{"compound": "rhombohedral Cm6OsO12", "space_group": "R-3, no. 148", "method": "HSE06", "calculated minimum direct band gap [eV]": 0.10}
{"compound": "orthorhombic RbTlAg2Cl4", "space_group": "I222, no. 23", "method": "r2SCAN+rVV10", "calculated minimum direct band gap [eV]": 2.73, "calculated E_gap with SO coupling [eV]": 2.08}
{"compound": "monoclinic MnTeO4", "space_group": "P2/c, no. 13", "method": "HSE06", "calculated minimum direct band gap [eV]": 1.90, "calculated E_gap with SO coupling [eV]": 1.35}
{"compound": "TlNpS2Cl", "space_group": "P21/m", "method": "HSE06", "calculated minimum direct band gap [eV]": 2.19}
{"compound": "triclinic C16H10N2OS", "space_group": "P-1, no. 2", "method": "r2SCAN+rVV10", "calculated minimum direct band gap [eV]": 1.81}
{"compound": "trigonal Sr3PoSe2", "space_group": "P-3m1, no. 164", "method": "HSE06", "calculated minimum direct band gap [eV]": 2.67, "calculated E_gap with SO coupling [eV]": 1.40, "calculated Eg^dir (with SOC) [eV]": 1.96}
{"compound": "monoclinic Zn2Cr2O7", "space_group": "C2/c, no. 15", "method": "HSE06", "calculated minimum direct band gap [eV]": 1.61}
{"compound": "triclinic C17H18ClNO", "space_group": "P-1, no. 2", "method": "HSE06", "calculated minimum direct band gap [eV]": 4.21, "calculated E_gap with SO coupling [eV]": 4.17}
{"compound": "Ba3SrNb2O9", "space_group": "P-3m1", "method": "GW (G0W0@r2SCAN)", "calculated minimum direct band gap [eV]": 4.95, "quasiparticle weight at the valence band maximum": 0.75, "quasiparticle residue at the bottom of the conduction band": 0.80, "calculated E_gap with SO coupling [eV]": 4.90, "calculated Eg^dir (with SOC) [eV]": 4.94}
{"compound": "orthorhombic Gd3UO4Br4", "space_group": "Amm2, no. 38", "method": "HSE06", "calculated minimum direct band gap [eV]": 2.27}
{"compound": "triclinic C10H26O6P2Sn", "space_group": "P-1, no. 2", "method": "HSE06", "calculated minimum direct band gap [eV]": 6.94, "calculated E_gap with SO coupling [eV]": 6.87, "calculated Eg^dir (with SOC) [eV]": 6.94}
{"compound": "orthorhombic CsNiIrF6", "space_group": "Imma, no. 74", "method": "HSE06", "calculated minimum direct band gap [eV]": 3.79, "calculated E_gap with SO coupling [eV]": 3.57}